Computed values

zircon (ZrSiO4), Si monovacancy (V_Si), net spin 0 μB at charge -2 and 1 μB at charge -3, in a metastable form at charge -3; HISS (remark: one charge is never the lowest (negative U); such values missed their lab check); ΔE_rel at q = -2, initial geometry q = -3 1.05 eV; mean number of phonons emitted (Huang–Rhys factor) on relaxing in charge state -2 from the charge -3 geometry 24; effective harmonic phonon energy of the q = -2 potential energy curve in the -2/-3 configuration coordinate diagram 35 meV; ΔE_rel at q = -3, initial geometry q = -2 0.97 eV; mean number of phonons emitted (Huang–Rhys factor) on relaxing in charge state -3 from the charge -2 geometry 24; effective harmonic phonon energy of the q = -3 potential energy curve in the -2/-3 configuration coordinate diagram 32 meV
wurtzite aluminum nitride, interstitial O atom (O_i), net spin 0 μB at charge 0 and 1 μB at charge -1; HSE (remark: one charge is never the lowest (negative U); from an extrapolated curve; such values missed their lab check); ΔE_rel at q = -1, initial geometry q = 0 4.55 eV
diamond cubic silicon, Al substitutional complexed with a Sn substitutional (Al_Si–Sn_Si), net spin 1 μB at charge 0 and 0 μB at charge -1; HISS (remark: the pair isn't bound at some charges; such values missed their lab check); ΔE_rel at q = 0, initial geometry q = -1 0.15 eV; mean number of phonons emitted (Huang–Rhys factor) on relaxing in charge state 0 from the charge -1 geometry 6.4; effective harmonic phonon energy of the q = 0 potential energy curve in the 0/-1 configuration coordinate diagram 24 meV; ΔE_rel at q = -1, initial geometry q = 0 0.20 eV; mean number of phonons emitted (Huang–Rhys factor) on relaxing in charge state -1 from the charge 0 geometry 6.8; effective harmonic phonon energy of the q = -1 potential energy curve in the 0/-1 configuration coordinate diagram 29 meV
cubic diamond (carbon), Rh substitutional (Rh_C), net spin 1 μB at charge 0 and 0 μB at charge -1; HSE (remark: the spin is unsure; such values missed their lab check); ΔE_rel at q = 0, initial geometry q = -1 0.34 eV; mean number of phonons emitted (Huang–Rhys factor) on relaxing in charge state 0 from the charge -1 geometry 13; effective harmonic phonon energy of the q = 0 potential energy curve in the 0/-1 configuration coordinate diagram 27 meV; ΔE_rel at q = -1, initial geometry q = 0 0.26 eV; mean number of phonons emitted (Huang–Rhys factor) on relaxing in charge state -1 from the charge 0 geometry 7.6; effective harmonic phonon energy of the q = -1 potential energy curve in the 0/-1 configuration coordinate diagram 34 meV
monoclinic hafnia (#14), N incorporated on the O sublattice complexed with N incorporated on the O sublattice (N_O–N_O), on the O site with 3 Hf neighbours at a mean 2.08 Å and the O site with 3 Hf neighbours at a mean 2.08 Å, net spin 0 μB at charge 0 and 1 μB at charge -1, in a metastable form at charge -1; HSE (remark: it has rearranged away from the named sites; one charge is never the lowest (negative U); such values missed their lab check); ΔE_rel at q = 0, initial geometry q = -1 1.28 eV; mean number of phonons emitted (Huang–Rhys factor) on relaxing in charge state 0 from the charge -1 geometry 44; effective harmonic phonon energy of the q = 0 potential energy curve in the 0/-1 configuration coordinate diagram 24 meV; ΔE_rel at q = -1, initial geometry q = 0 1.05 eV; mean number of phonons emitted (Huang–Rhys factor) on relaxing in charge state -1 from the charge 0 geometry 36; effective harmonic phonon energy of the q = -1 potential energy curve in the 0/-1 configuration coordinate diagram 24 meV
cubic boron arsenide (#216), Pt incorporated on the B sublattice (Pt_B); HSE (remark: unreliable, as a larger cell changes the relaxation energy greatly); lattice relaxation energy for hole capture by the -1 charge state 0.14 eV; mean phonon energy of the q → q + 1 hole-capture transition with q = -1 47 meV
tetragonal STO (#140), Mn incorporated on the Ti sublattice (Mn_Ti), net spin 3 μB at charge 0 and 4 μB at charge -1; DD-r2SCAN (remark: depends on the cell's size; may include a distortion of the host itself; such values missed their lab check); ΔE_rel at q = 0, initial geometry q = -1 1.29 eV; mean number of phonons emitted (Huang–Rhys factor) on relaxing in charge state 0 from the charge -1 geometry 33; effective harmonic phonon energy of the q = 0 potential energy curve in the 0/-1 configuration coordinate diagram 34 meV; ΔE_rel at q = -1, initial geometry q = 0 1.42 eV; mean number of phonons emitted (Huang–Rhys factor) on relaxing in charge state -1 from the charge 0 geometry 34; effective harmonic phonon energy of the q = -1 potential energy curve in the 0/-1 configuration coordinate diagram 37 meV
IGZO (InGaZnO4) (#10), Li incorporated on the Zn sublattice complexed with Sn incorporated on the Ga sublattice (Li_Zn–Sn_Ga), with its cations ordered, net spin 1 μB at charge +1 and 0 μB at charge 0; HISS (remark: from an extrapolated curve; such values missed their lab check); ΔE_rel at q = +1, initial geometry q = 0 1.21 eV; mean number of phonons emitted (Huang–Rhys factor) on relaxing in charge state +1 from the charge 0 geometry 35
ZB gallium arsenide, Rh incorporated on the Ga sublattice (Rh_Ga); DD-RSH-CAM (remark: unreliable, as a larger cell changes the relaxation energy greatly); lattice reorganization energy λ (e⁻ capture, initial q = +1) 0.34 eV
alpha-Al2O3 (R-3c), Ag on Al's site, net spin 2 μB at charge 0 and 1 μB at charge -1; HSE (remark: such values missed their lab check); ΔE_rel at q = 0, initial geometry q = -1 1.13 eV; mean number of phonons emitted (Huang–Rhys factor) on relaxing in charge state 0 from the charge -1 geometry 20; effective harmonic phonon energy of the q = 0 potential energy curve in the 0/-1 configuration coordinate diagram 46 meV; ΔE_rel at q = -1, initial geometry q = 0 1.20 eV; mean number of phonons emitted (Huang–Rhys factor) on relaxing in charge state -1 from the charge 0 geometry 21; effective harmonic phonon energy of the q = -1 potential energy curve in the 0/-1 configuration coordinate diagram 45 meV
hexagonal gallium nitride, B incorporated on the Ga sublattice complexed with Li incorporated on the Ga sublattice (B_Ga–Li_Ga), net spin 0 μB at charge 0 and 1 μB at charge -1; r²SCAN (remark: the same atoms are lower as another defect; the spin is unsure; one charge would lose its carrier to a band; from an extrapolated curve; such values missed their lab check); ΔE_rel at q = 0, initial geometry q = -1 0.33 eV; ΔE_rel at q = -1, initial geometry q = 0 3.16 eV
wurtzite ZnO (P63mc), vanadium (V, which isn't a vacancy) on Zn's site, net spin 1 μB at charge +2 and 2 μB at charge +1; DD-r2SCAN (remark: such values missed their lab check); ΔE_rel at q = +2, initial geometry q = +1 1.17 eV; mean number of phonons emitted (Huang–Rhys factor) on relaxing in charge state +2 from the charge +1 geometry 20; effective harmonic phonon energy of the q = +2 potential energy curve in the +2/+1 configuration coordinate diagram 56 meV; ΔE_rel at q = +1, initial geometry q = +2 1.22 eV; mean number of phonons emitted (Huang–Rhys factor) on relaxing in charge state +1 from the charge +2 geometry 22; effective harmonic phonon energy of the q = +1 potential energy curve in the +2/+1 configuration coordinate diagram 53 meV
α-quartz silica, interstitial B atom (B_i), net spin 0 μB at charge -1 and 1 μB at charge -2, in a metastable form at charge -2; DD-r2SCAN (remark: such values missed their lab check); ΔE_rel at q = -1, initial geometry q = -2 1.36 eV; mean number of phonons emitted (Huang–Rhys factor) on relaxing in charge state -1 from the charge -2 geometry 44; effective harmonic phonon energy of the q = -1 potential energy curve in the -1/-2 configuration coordinate diagram 24 meV; ΔE_rel at q = -2, initial geometry q = -1 1.35 eV; mean number of phonons emitted (Huang–Rhys factor) on relaxing in charge state -2 from the charge -1 geometry 36; effective harmonic phonon energy of the q = -2 potential energy curve in the -1/-2 configuration coordinate diagram 31 meV
rutile TiO2 (P42/mnm), Re on Ti's site, net spin 1 μB at charge +2 and 2 μB at charge +1, in a metastable form at charge +1; r²SCAN (remark: depends on the cell's size; such values missed their lab check); ΔE_rel at q = +2, initial geometry q = +1 0.71 eV; mean number of phonons emitted (Huang–Rhys factor) on relaxing in charge state +2 from the charge +1 geometry 13; effective harmonic phonon energy of the q = +2 potential energy curve in the +2/+1 configuration coordinate diagram 43 meV; effective harmonic phonon energy of the q = +1 potential energy curve in the +2/+1 configuration coordinate diagram 41 meV
beta-silicon nitride, B incorporated on the Si sublattice complexed with C incorporated on the N sublattice (B_Si–C_N), on the N site with 3 Si neighbours at a mean 1.73 Å, net spin 1 μB at charge +1 and 0 μB at charge 0; HSE (remark: from an extrapolated curve; such values missed their lab check); ΔE_rel at q = +1, initial geometry q = 0 1.82 eV; mean number of phonons emitted (Huang–Rhys factor) on relaxing in charge state +1 from the charge 0 geometry 34
zircon-type hafnium silicate, Ni incorporated on the Hf sublattice (Ni_Hf), net spin 3 μB at charge +1 and 2 μB at charge 0; r²SCAN (remark: the spin is unsure; from an extrapolated curve; such values missed their lab check); ΔE_rel at q = +1, initial geometry q = 0 0.71 eV; mean number of phonons emitted (Huang–Rhys factor) on relaxing in charge state +1 from the charge 0 geometry 14
rutile SnO2 (P42/mnm), Hg on Sn's site, net spin 2 μB at charge 0 and 1 μB at charge -1; HISS (remark: such values missed their lab check); ΔE_rel at q = 0, initial geometry q = -1 0.84 eV; mean number of phonons emitted (Huang–Rhys factor) on relaxing in charge state 0 from the charge -1 geometry 16; effective harmonic phonon energy of the q = 0 potential energy curve in the 0/-1 configuration coordinate diagram 43 meV; ΔE_rel at q = -1, initial geometry q = 0 0.89 eV; mean number of phonons emitted (Huang–Rhys factor) on relaxing in charge state -1 from the charge 0 geometry 18; effective harmonic phonon energy of the q = -1 potential energy curve in the 0/-1 configuration coordinate diagram 43 meV
CaF2 (Fm-3m), La on Ca's site, net spin 1 μB at charge 0 and 0 μB at charge -1, in a metastable form at charge 0; HISS (remark: a lower electronic state was found; such values missed their lab check); ΔE_rel at q = 0, initial geometry q = -1 1.34 eV; mean number of phonons emitted (Huang–Rhys factor) on relaxing in charge state 0 from the charge -1 geometry 34; effective harmonic phonon energy of the q = 0 potential energy curve in the 0/-1 configuration coordinate diagram 32 meV; ΔE_rel at q = -1, initial geometry q = 0 1.30 eV; mean number of phonons emitted (Huang–Rhys factor) on relaxing in charge state -1 from the charge 0 geometry 32; effective harmonic phonon energy of the q = -1 potential energy curve in the 0/-1 configuration coordinate diagram 33 meV
4H-SiC (P63mc), S on C's site next to a vacancy of C, on the hexagonal site of C and the quasi-cubic site of C, net spin 1 μB at charge +3 and 0 μB at charge +2; DD-r2SCAN (remark: the pair isn't bound at some charges; such values missed their lab check); ΔE_rel at q = +3, initial geometry q = +2 0.59 eV; mean number of phonons emitted (Huang–Rhys factor) on relaxing in charge state +3 from the charge +2 geometry 12; effective harmonic phonon energy of the q = +3 potential energy curve in the +3/+2 configuration coordinate diagram 43 meV; ΔE_rel at q = +2, initial geometry q = +3 0.60 eV; mean number of phonons emitted (Huang–Rhys factor) on relaxing in charge state +2 from the charge +3 geometry 12; effective harmonic phonon energy of the q = +2 potential energy curve in the +3/+2 configuration coordinate diagram 46 meV
boron nitride (BN) (#216), Mn incorporated on the B sublattice (Mn_B), net spin 2 μB at charge +2 and 1 μB at charge +1; HISS (remark: such values missed their lab check); ΔE_rel at q = +2, initial geometry q = +1 0.36 eV; mean number of phonons emitted (Huang–Rhys factor) on relaxing in charge state +2 from the charge +1 geometry 3.0; effective harmonic phonon energy of the q = +2 potential energy curve in the +2/+1 configuration coordinate diagram 104 meV; ΔE_rel at q = +1, initial geometry q = +2 0.39 eV; mean number of phonons emitted (Huang–Rhys factor) on relaxing in charge state +1 from the charge +2 geometry 3.1; effective harmonic phonon energy of the q = +1 potential energy curve in the +2/+1 configuration coordinate diagram 112 meV
cubic yttrium sesquioxide, Mn atom occupying an Y lattice site, on the Y site with 6 O neighbours at a mean 2.28 Å, net spin 4 μB at charge 0 and 5 μB at charge -1; HISS (remark: such values missed their lab check); ΔE_rel at q = 0, initial geometry q = -1 1.82 eV; mean number of phonons emitted (Huang–Rhys factor) on relaxing in charge state 0 from the charge -1 geometry 39; effective harmonic phonon energy of the q = 0 potential energy curve in the 0/-1 configuration coordinate diagram 44 meV; ΔE_rel at q = -1, initial geometry q = 0 2.03 eV; mean number of phonons emitted (Huang–Rhys factor) on relaxing in charge state -1 from the charge 0 geometry 55; effective harmonic phonon energy of the q = -1 potential energy curve in the 0/-1 configuration coordinate diagram 34 meV
HZO (HfZrO4) (#7), Cr incorporated on the Hf sublattice (Cr_Hf), net spin 3 μB at charge -1 and 4 μB at charge -2; r²SCAN (remark: from an extrapolated curve; such values missed their lab check); ΔE_rel at q = -2, initial geometry q = -1 1.03 eV; mean number of phonons emitted (Huang–Rhys factor) on relaxing in charge state -2 from the charge -1 geometry 27
bixbyite In2O3 (Ia-3), N on O's site, net spin 1 μB at charge 0 and 0 μB at charge -1; DD-r2SCAN (remark: such values missed their lab check); ΔE_rel at q = 0, initial geometry q = -1 1.02 eV; mean number of phonons emitted (Huang–Rhys factor) on relaxing in charge state 0 from the charge -1 geometry 30; effective harmonic phonon energy of the q = 0 potential energy curve in the 0/-1 configuration coordinate diagram 30 meV; ΔE_rel at q = -1, initial geometry q = 0 1.20 eV; mean number of phonons emitted (Huang–Rhys factor) on relaxing in charge state -1 from the charge 0 geometry 29; effective harmonic phonon energy of the q = -1 potential energy curve in the 0/-1 configuration coordinate diagram 38 meV
monoclinic ZrO2 (P21/c), Ir on Zr's site, net spin 1 μB at charge -4 and 0 μB at charge -5; HSE (remark: it has rearranged away from the named sites; one charge is never the lowest (negative U); such values missed their lab check); ΔE_rel at q = -4, initial geometry q = -5 1.04 eV; mean number of phonons emitted (Huang–Rhys factor) on relaxing in charge state -4 from the charge -5 geometry 36; effective harmonic phonon energy of the q = -4 potential energy curve in the -4/-5 configuration coordinate diagram 24 meV; ΔE_rel at q = -5, initial geometry q = -4 1.01 eV; mean number of phonons emitted (Huang–Rhys factor) on relaxing in charge state -5 from the charge -4 geometry 35; effective harmonic phonon energy of the q = -5 potential energy curve in the -4/-5 configuration coordinate diagram 23 meV
Ge4SeS3 (#2), C incorporated on the Ge sublattice (C_Ge), an ordered alloy, on the 2i site with 2 S + 1 Se neighbours at a mean 2.47 Å; r2SCAN+rVV10 with HSE06 band edges (remark: a charge may not be stable; unreliable, as a larger cell changes the relaxation energy greatly); lattice reorganization energy λ (e⁻ capture, initial q = +1) 0.21 eV; average phonon energy ⟨ħω⟩ for electron trapping at a defect of charge +1 27 meV
zinc-blende SiGe (F-43m), Zn on Si's site, an ordered alloy, net spin 1 μB at charge -1 and 0 μB at charge -2; DD-r2SCAN (remark: from an extrapolated curve; such values missed their lab check); ΔE_rel at q = -1, initial geometry q = -2 0.03 eV; mean number of phonons emitted (Huang–Rhys factor) on relaxing in charge state -1 from the charge -2 geometry 2.3
β-Ga2O3 (C2/m), S on O's site next to a vacancy of O, on the O site with 3 Ga neighbours at a mean 1.91 Å and the O site with 4 Ga neighbours at a mean 2.01 Å, net spin 0 μB at charge +2 and 1 μB at charge +1, in a metastable form at charge +1; HISS (remark: one charge is never the lowest (negative U); such values missed their lab check); ΔE_rel at q = +2, initial geometry q = +1 1.30 eV; mean number of phonons emitted (Huang–Rhys factor) on relaxing in charge state +2 from the charge +1 geometry 37; effective harmonic phonon energy of the q = +2 potential energy curve in the +2/+1 configuration coordinate diagram 30 meV; effective harmonic phonon energy of the q = +1 potential energy curve in the +2/+1 configuration coordinate diagram 26 meV
periclase (magnesium oxide), Co incorporated on the Mg sublattice (Co_Mg), net spin 3 μB at charge 0 and 2 μB at charge -1; HSE (remark: such values missed their lab check); ΔE_rel at q = 0, initial geometry q = -1 1.22 eV; mean number of phonons emitted (Huang–Rhys factor) on relaxing in charge state 0 from the charge -1 geometry 16; effective harmonic phonon energy of the q = 0 potential energy curve in the 0/-1 configuration coordinate diagram 72 meV; ΔE_rel at q = -1, initial geometry q = 0 1.21 eV; mean number of phonons emitted (Huang–Rhys factor) on relaxing in charge state -1 from the charge 0 geometry 16; effective harmonic phonon energy of the q = -1 potential energy curve in the 0/-1 configuration coordinate diagram 72 meV
sinoite (disilicon dinitride oxide), Fe incorporated on the Si sublattice (Fe_Si), net spin 3 μB at charge +1 and 4 μB at charge 0; HSE (remark: the spin is unsure; from an extrapolated curve; such values missed their lab check); ΔE_rel at q = +1, initial geometry q = 0 0.59 eV; mean number of phonons emitted (Huang–Rhys factor) on relaxing in charge state +1 from the charge 0 geometry 8.9
rutile germania, Nb incorporated on the Ge sublattice (Nb_Ge), net spin 0 μB at charge +1 and 1 μB at charge 0; HSE (remark: such values missed their lab check); ΔE_rel at q = +1, initial geometry q = 0 0.81 eV; mean number of phonons emitted (Huang–Rhys factor) on relaxing in charge state +1 from the charge 0 geometry 11; effective harmonic phonon energy of the q = +1 potential energy curve in the +1/0 configuration coordinate diagram 64 meV; ΔE_rel at q = 0, initial geometry q = +1 0.81 eV; mean number of phonons emitted (Huang–Rhys factor) on relaxing in charge state 0 from the charge +1 geometry 11; effective harmonic phonon energy of the q = 0 potential energy curve in the +1/0 configuration coordinate diagram 63 meV
CuAu-I ordered GaInAs2, Sb incorporated on the Ga sublattice (Sb_Ga), net spin 0 μB at charge +2 and 1 μB at charge +1; HSE (remark: such values missed their lab check); ΔE_rel at q = +2, initial geometry q = +1 0.19 eV; mean number of phonons emitted (Huang–Rhys factor) on relaxing in charge state +2 from the charge +1 geometry 12; effective harmonic phonon energy of the q = +2 potential energy curve in the +2/+1 configuration coordinate diagram 15 meV; ΔE_rel at q = +1, initial geometry q = +2 0.17 eV; mean number of phonons emitted (Huang–Rhys factor) on relaxing in charge state +1 from the charge +2 geometry 11; effective harmonic phonon energy of the q = +1 potential energy curve in the +2/+1 configuration coordinate diagram 15 meV